Simulation summary

Crystal	Symmetry	Case	Theory	Remark	Result
BN	F-43m	interstitial W	G₀W₀@r²SCAN + r²SCAN relaxation energies	a lower state may be missing; not converged with the cell's size; spin-orbit coupling matters here, and is left out; less sure for a partly filled d or f shell; the host's gap may be too narrow; not checked against measurements	transition level above valence band (+1/0) 2.86 eV
2H-tungsten(IV) sulfide	-	F_{i} defect	r²SCAN+rVV10 with HSE06 band edges + a hydrogenic model with r²SCAN's band mass	a lower state may be missing	transition level above valence band (0/-1) 0.09 eV; transition level below conduction band (0/-1) 1.49 eV
zinc-blende SiGe	F-43m	Sb on Si's site next to interstitial H, an ordered alloy, net spin 0 μB at charge +2 and 1 μB at charge +1, in a metastable form at charge +1	DD-r²SCAN	one charge is never the lowest (negative U); the pair isn't bound at some charges	transition level above valence band (+2/+1) 0.48 eV; transition level below conduction band (+2/+1) 0.61 eV
CuAu-I ordered In0.5Ga0.5As	-	In_{As} defect, total magnetic moment 1 μB for q = +1 and 0 μB for q = 0	HSE06	-	transition level above valence band (+1/0) 0.20 eV; transition level below conduction band (+1/0) 0.43 eV
beta-SiC	-	Er on C's site	HSE06	a less sure level; not checked against measurements; 4f levels left out	transition level above valence band (+3/+2) 1.08 eV; transition level below conduction band (+3/+2) 1.15 eV
2H-molybdenum(IV) selenide	-	Y_{Mo} defect	DD-RSH-CAM	a charge may not be stable; this method missed its lab check	transition level above valence band (-2/-3) 1.32 eV; transition level below conduction band (-2/-3) 0.07 eV
α-germanium(II) selenide	-	Zn_{Ge} defect	DD-RSH-CAM	a charge may not be stable	transition level above valence band (0/-2) 1.18 eV; transition level below conduction band (0/-2) 0.11 eV
HfO2	Pca21	Au on Hf's site	r²SCAN with HSE06 band edges	spin-orbit coupling matters here, and is left out; less sure for a partly filled d or f shell; the host's gap may be too narrow	transition level above valence band (+1/0) 1.32 eV; transition level below conduction band (+1/0) 4.76 eV; transition level above valence band (0/-1) 1.67 eV; transition level below conduction band (0/-1) 4.41 eV; transition level above valence band (-1/-2) 2.98 eV; transition level below conduction band (-1/-2) 3.10 eV
tetragonal rutile tin(IV) oxide	-	F_{i} defect	r²SCAN with HSE06 band edges	a lower state may be missing; the guest may have taken a host atom's site; the host's gap may be too narrow; the carriers probably lie mostly on the host's atoms	transition level above valence band (+1/-1) 1.91 eV; transition level below conduction band (+1/-1) 0.94 eV
alpha-TeO2	P41212	As on Te's site	r²SCAN with HSE06 band edges	the host's gap may be too narrow; this method missed its lab check	transition level above valence band (+1/-1) 1.39 eV; transition level below conduction band (+1/-1) 2.77 eV
B3 aluminium arsenide	-	Ba_{Al} defect	HSE06	not checked against measurements	transition level above valence band (0/-1) 1.16 eV; transition level below conduction band (0/-1) 0.93 eV
ZB indium monophosphide	-	Bi_{In} defect	G₀W₀@r²SCAN + r²SCAN+rVV10 relaxation energies	spin-orbit coupling matters here, and is left out; a charge may not be stable; not converged with the cell's size; not checked against measurements	transition level above valence band (+2/+1) 0.26 eV
1T-HfS2	P-3m1	F on S's site	r²SCAN+rVV10 with HSE06 band edges + a hydrogenic model with r²SCAN's band mass	this method missed its lab check	transition level above valence band (+1/0) 1.83 eV; transition level below conduction band (+1/0) 0.02 eV
S-vacancy defect in suspended monolayer GeS with the puckered, black-phosphorus-like structure	-	-	r²SCAN+rVV10	an unsure charge correction; such values missed their lab check	transition level above valence band (+2/+1) -0.75 eV; transition level below conduction band (+2/+1) 2.73 eV; transition level relative to the vacuum level (+2/+1) -6.08 eV; transition level above valence band (-1/-2) 2.41 eV; transition level below conduction band (-1/-2) -0.42 eV; transition level relative to the vacuum level (-1/-2) -2.93 eV
molybdenite (moly disulfide)	P6_3/mmc	Al_{Mo} defect	HSE06	not checked against measurements	transition level above valence band (0/-1) 0.33 eV; transition level below conduction band (0/-1) 1.11 eV
Y3Al5O12 garnet	-	As_{i} defect	G₀W₀@r²SCAN + r²SCAN relaxation energies	a lower state may be missing; an unsure finite-size correction; the host's gap may be too narrow; not converged with the cell's size; not checked against measurements	transition level above valence band (+5/+3) 1.84 eV; transition level above valence band (+3/+1) 4.11 eV
interstitial Au in amorphous As2Se3	-	energetically preferred site of each cell, arithmetic mean over cells	r2SCAN	not checked against measurements; a learned potential made the glass; the guest binds to a flaw of the glass in some cells; a charge between them is left out, as it didn't stay on the guest; inside a band	transition level above valence band (+3/+1) -0.15 eV
ordered inverse spinel dizinc stannate	P4_122	Cl_{i} defect	DD-RSH-CAM	a lower state may be missing; the host's gap may be too wide; this method missed its lab check	transition level above valence band (+1/-1) 3.94 eV; transition level below conduction band (+1/-1) 0.84 eV
extra Ru atom in organosilicate glass (SiCOH) whose bridges are one-quarter CH2	-	energetically preferred site of each cell, arithmetic mean over cells	HSE06 on r²SCAN geometries	not checked against measurements; the glass is a bond-switching model	transition level above valence band (+2/+1) 0.85 eV; transition level above valence band (+1/0) 2.83 eV; transition level above valence band (0/-1) 4.57 eV
monoclinic zirconium(IV) oxide	-	Ag_{Zr} defect	r²SCAN with HSE06 band edges	less sure for a partly filled d or f shell; a charge may not be stable; the host's gap may be too narrow	transition level above valence band (+1/0) 0.98 eV; transition level below conduction band (+1/0) 4.23 eV; transition level above valence band (0/-1) 1.10 eV; transition level below conduction band (0/-1) 4.11 eV
α-Al2O3	R-3c	Br on O's site, net spin 0 μB at charge +1 and 1 μB at charge 0	r2SCAN	one charge is never the lowest (negative U); one charge would lose its carrier to a band; this method missed its lab check	transition level above valence band (+1/0) 7.20 eV; transition level below conduction band (+1/0) -0.05 eV
P substituting for Mo in free-standing monolayer 2H-MoTe2	-	-	rev-vdW-DF2	such values missed their lab check	transition level above valence band (-1/-2) 1.73 eV; transition level below conduction band (-1/-2) -0.62 eV; transition level relative to the vacuum level (-1/-2) -3.35 eV
substitutional Co on the W site next to Se vacancy in freestanding 2H-WSe2 monolayer	-	-	r²SCAN+rVV10	such values missed their lab check	transition level above valence band (-1/-2) 1.87 eV; transition level below conduction band (-1/-2) -0.17 eV; transition level relative to the vacuum level (-1/-2) -3.47 eV
rutile titanium(IV) oxide	-	Si_{O} defect	r²SCAN with HSE06 band edges + a polaron self-interaction correction	a charge may not be stable; an unsure finite-size correction; the host's gap is unsure	transition level above valence band (+6/+3) 3.29 eV; transition level below conduction band (+6/+3) 0.09 eV